DFT results

Task: estimate the r2SCAN result for monoclinic Al1 Cu1 Ni3 Y1 (#10).
Answer: electric field gradient Vzz at Al 3.00 ×10²¹ V/m², EFG asymmetry parameter η at the Al site 0.25, magnitude of CQ(Al) 10.6 MHz and maximum aluminum nuclear quadrupole resonance (NQR) frequency 3.15 MHz